Simulation summary

MnCuGa (P63/mmc, hexagonal), +1.6% equibiaxial strain in (11-20) by r2SCAN => density of states within about 0.2 eV of the Fermi level 0.487 states/eV per atom, spin polarisation near the Fermi level -54.57 %, largest spin moment on one atom 3.869 μB, energy relative to the unstrained cell 4.544 meV/atom, mean in-plane stress, positive in tension 3.060 GPa
Ti2Se3 (R-3c, rhombohedral) by LAK => density of states within about 0.2 eV of the Fermi level 0.533 states/eV per atom
MgSn2Se2Te (P3m1, trigonal) by PBEsol => density of states within about 0.2 eV of the Fermi level 0.016 states/eV per atom
Sn2Pb2CGe3 (Pmm2, orthorhombic) by vdW-DF3-opt2 => density of states within about 0.2 eV of the Fermi level 0.218 states/eV per atom
TiPt4Al (Cmmm, orthorhombic), +2% equibiaxial strain in (001) by MVS => density of states within about 0.2 eV of the Fermi level 0.436 states/eV per atom
Au3Cu (I4/mmm, tetragonal), -2.4% equibiaxial strain in (100) by PBEsol => density of states within about 0.2 eV of the Fermi level 0.289 states/eV per atom, mean Fermi velocity 10.87 10⁵ m/s, energy relative to the unstrained cell 4.095 meV/atom, mean in-plane stress, positive in tension -2.119 GPa
VFeF6 (R-3, rhombohedral) by PBEsol+SOC => density of states within about 0.2 eV of the Fermi level 0.616 states/eV per atom, largest spin moment on one atom 3.876 μB, largest orbital moment on one atom, in size 0.065 μB
V2Pt3Zn (P4/mmm) by PBEsol => density of states within about 0.2 eV of the Fermi level 0.600 states/eV per atom, shear modulus (Hill average) 120.7 GPa, Young's modulus (Hill average) 310.1 GPa, elastic constant C11 490.4 GPa, elastic constant C12 87.41 GPa, elastic constant C13 162.6 GPa
TiF (R-3m), at 3 GPa by HISS => density of states within about 0.2 eV of the Fermi level 0.230 states/eV per atom, mean Fermi velocity 1.476 10⁵ m/s
VMoS4 (Amm2) by r2SCAN+rVV10 => density of states within about 0.2 eV of the Fermi level 0.457 states/eV per atom
Ni2PdS4 (Cmmm, orthorhombic), pressurized to 3 GPa by HSE06 => density of states within about 0.2 eV of the Fermi level 0.372 states/eV per atom
Ca2AuGa3 (Cm, monoclinic), -0.8% [001] uniaxial strain by HSE06 => density of states within about 0.2 eV of the Fermi level 0.313 states/eV per atom, energy relative to the unstrained cell 0.327 meV/atom, uniaxial stress, positive in tension -0.687 GPa
ScNb2Mg (P4/mmm, tetragonal) by optB86b-vdW (remark: doubtful: the average over energy may be far from the value at the Fermi level itself, and can even change the other way) => density of states within about 0.2 eV of the Fermi level 1.153 states/eV per atom
CaGa3 (Pm-3m, cubic) by HSE06 => density of states within about 0.2 eV of the Fermi level 0.347 states/eV per atom, mean Fermi velocity 9.823 10⁵ m/s
Si3C (Pmn21, orthorhombic), -0.5% equibiaxial strain in (100) by r2SCAN => density of states within about 0.2 eV of the Fermi level 0.062 states/eV per atom, energy relative to the unstrained cell 0.818 meV/atom, mean in-plane stress, positive in tension -1.787 GPa
TiNi2 (Cmcm, orthorhombic), +1% [010] uniaxial strain by LDA (remark: doubtful: the average over energy may be far from the value at the Fermi level itself, and can even change the other way) => density of states within about 0.2 eV of the Fermi level 0.895 states/eV per atom
Ba2Ga3Al (Cm, monoclinic) by HSE06 => density of states within about 0.2 eV of the Fermi level 0.389 states/eV per atom
ZrNbN2 (Pmma, orthorhombic) by HSE06 => density of states within about 0.2 eV of the Fermi level 0.322 states/eV per atom
Al2ScPd2 (C2/m) by HSE06 => density of states within about 0.2 eV of the Fermi level 0.286 states/eV per atom
WMo8 (I4/mmm, tetragonal) by vdW-DF-cx => density of states within about 0.2 eV of the Fermi level 0.618 states/eV per atom
Nb4W (I4/m, tetragonal), +0.75% equibiaxial strain in (001) by rev-vdW-DF2 => density of states within about 0.2 eV of the Fermi level 1.160 states/eV per atom, energy relative to the unstrained cell 1.548 meV/atom, mean in-plane stress, positive in tension 1.681 GPa
Cu2TiAs2 (P-3m1, trigonal), same cell size and shape as Cu2HfAs2 by HSE06 => density of states within about 0.2 eV of the Fermi level 0.176 states/eV per atom
Au2Cu2Sn (I4mm, tetragonal) by r2SCAN => density of states within about 0.2 eV of the Fermi level 0.231 states/eV per atom
NbSnSSe3 (P3m1, trigonal) by rVV10 (remark: doubtful: it relaxed to a cell whose proportions differ from the given one's by over 8%) => density of states within about 0.2 eV of the Fermi level 0.474 states/eV per atom
Mn3Cu (Pm-3m, cubic) by HISS (remark: doubtful: the run may have ended in a false, metastable or unconverged electronic or spin state) => density of states within about 0.2 eV of the Fermi level 0.483 states/eV per atom, spin polarisation near the Fermi level -26.99 %, largest spin moment on one atom 1.484 μB
Ag5Sn (C2, monoclinic), -2% equibiaxial strain in (100) by r2SCAN => density of states within about 0.2 eV of the Fermi level 0.266 states/eV per atom, mean in-plane stress, positive in tension -2.249 GPa
NiCu2In4 (R-3m, rhombohedral) by PBEsol => density of states within about 0.2 eV of the Fermi level 0.428 states/eV per atom
Ti2Hf3WC3 (P3m1, trigonal) by HSE06 => density of states within about 0.2 eV of the Fermi level 0.492 states/eV per atom
ZrNiAuAl (P-6m2) by HSE06 => density of states within about 0.2 eV of the Fermi level 0.401 states/eV per atom
ZrNi4Ag (F-43m, cubic), -1.2% equibiaxial strain in (001) by HSE06 => density of states within about 0.2 eV of the Fermi level 0.385 states/eV per atom
MoTaV2Ge2 (P4mm, tetragonal) by LAK => density of states within about 0.2 eV of the Fermi level 0.669 states/eV per atom
ZnZr (P-3m1, trigonal) by TM => density of states within about 0.2 eV of the Fermi level 0.802 states/eV per atom, mean Fermi velocity 3.286 10⁵ m/s